Simulation summary

LiSrAs [P63/mmc] was studied in DFT-r2SCAN, where its absorption edge at α = 10 μm⁻¹ equals 2.554 eV, its reflectivity at 589 nm equals 28.89 %, its index of refraction n for 589 nm light equals 3.310, its extinction coefficient κ (λ = 589 nm) equals 0.208, its index of refraction n for 193 nm light equals 1.578 and its extinction coefficient κ (λ = 193 nm) equals 1.940.
Within MACE-MPA-0 (machine-learned potential), Fe6Ga3AlV2 [Immm] is found to have a volume per atom of 12.0 Å³/atom.
Within DFT-PBEsol, Sr2GeAl7 [P-4m2] is found to have a ρ_calc of 3.320 g/cm3, an average nearest-neighbor distance ⟨dNN⟩ of 2.782 Å, a cell parameter a of 4.477 Å, a lattice parameter c of 10.90 Å and an average of the 4 shortest interatomic distances from the Ge site of 2.638 Å.
Within DFT-PBEsol, PbHg2MgTe4 [I-4] is found to have a direction-averaged optical dielectric constant of 10.22 and a mean long-wavelength refractive index of 3.197.
Within DFT-PBEsol, CaPd5 [P6/mmm] is found to have an average DOS within approximately ±0.2 eV of the Fermi level of 0.864 states/eV per atom, a G_Hill of 60.72 GPa, an aggregate Young's modulus Y (VRH) of 158.8 GPa, an elastic stiffness constant C11 of 205.8 GPa, an elastic stiffness constant C12 of 94.41 GPa and an elastic stiffness constant C13 of 94.58 GPa.
Au5Ni [P4/mmm] was studied in SOGGA, where its volume per atom equals 15.6 Å³/atom.
MgPt2Ga [I4/mmm] was studied in mBEEF, where its average DOS within approximately ±0.2 eV of the Fermi level equals 0.190 states/eV per atom and its mean Fermi velocity ⟨vF⟩ equals 11.74 10⁵ m/s.
Ca2AlIn3O8 [Pm] was studied in DFT-HSE06, where its θD^el equals 405.8 K.
Ta4Cr [I4/m] was studied in DFT-PBEsol, where its cell parameter a equals 7.214 Å, its lattice parameter c equals 3.156 Å, its ρ_calc equals 15.69 g/cm3 and its average nearest-neighbor distance ⟨dNN⟩ equals 2.682 Å.
Within r2SCAN+D4, Ac3O4Br [P4/mmm] is found to have a direction-averaged optical dielectric constant of 3.920, a mean long-wavelength refractive index of 1.980 and an optical anisotropy Δn (ne − no) of -0.103.
Within DFT-r2SCAN, MoNi2Al [P63/mmc] is found to have a ρ_calc of 7.779 g/cm3, an average nearest-neighbor distance ⟨dNN⟩ of 2.422 Å, a cell parameter a of 3.981 Å, a lattice parameter c of 7.474 Å and an average of the 8 shortest interatomic distances from the Mo site of 2.581 Å.
Within MS1, RuPtO4 [Cmmm] (+2.4% biaxial strain in the (001) plane) is found to have an average DOS within approximately ±0.2 eV of the Fermi level of 0.556 states/eV per atom, an energy difference ΔE with respect to the unstrained lattice of 14.73 meV/atom and an average in-plane normal stress (+ tensile, − compressive) of 9.251 GPa.